* SbTeCl, two-dimensional crystal: PET-OMat-S (machine-learned potential) mean in-plane Young's modulus of the sheet 29.13 N/m
* SnCdSe2, sheet: r²SCAN mean in-plane Young's modulus of the sheet 29.31 N/m
* SnS2, sheet: rev-vdW-DF2 mean in-plane Young's modulus of the sheet 66.44 N/m
* ZnIn2S4, sheet: r²SCAN (remark: doubtful: the smearing may have much effect on the result) mean in-plane Young's modulus of the sheet 103.2 N/m
* MoSSe, two-dimensional crystal: PET-MAD-S 1.6 (machine-learned potential) mean in-plane Young's modulus of the sheet 106.9 N/m
* AsSbSeTe2, sheet: PET-OMAD-S (machine-learned potential) mean in-plane Young's modulus of the sheet 38.32 N/m
* InS, sheet: LDA mean in-plane Young's modulus of the sheet 59.85 N/m
* BiOF, sheet: SevenNet-0 (machine-learned potential) mean in-plane Young's modulus of the sheet 84.07 N/m
* AlB3N2P2, two-dimensional crystal: GGA-PBEsol mean in-plane Young's modulus of the sheet 178.6 N/m
* In2Si2P3Br3, two-dimensional crystal: GGA-PBEsol mean in-plane Young's modulus of the sheet 47.31 N/m
* UNI, two-dimensional crystal: MACE-MPA-0 (machine-learned potential) mean in-plane Young's modulus of the sheet 96.15 N/m
* ZrNI, two-dimensional crystal: PBEsol+U mean in-plane Young's modulus of the sheet 148.5 N/m
* CdCl2, two-dimensional crystal: r²SCAN mean in-plane Young's modulus of the sheet 28.08 N/m
* GaB3N2P2, two-dimensional crystal: GFN1-xTB (tight binding) mean in-plane Young's modulus of the sheet 130.6 N/m
* CeNI, sheet: MACE-MPA-0 (machine-learned potential) mean in-plane Young's modulus of the sheet 105.0 N/m
* AsTeCl, two-dimensional crystal: LDA mean in-plane Young's modulus of the sheet 44.95 N/m
* CdF2, two-dimensional crystal: GGA-PBEsol mean in-plane Young's modulus of the sheet 39.61 N/m
* HgSnSe2, two-dimensional crystal: GGA-PBEsol mean in-plane Young's modulus of the sheet 25.81 N/m
* BiTeCl, two-dimensional crystal: PET-OMat-S (machine-learned potential) mean in-plane Young's modulus of the sheet 27.35 N/m
* ScTeCl, sheet: r²SCAN mean in-plane Young's modulus of the sheet 41.84 N/m
* ZrTe2, two-dimensional crystal: PET-OMat-S (machine-learned potential) mean in-plane Young's modulus of the sheet 39.21 N/m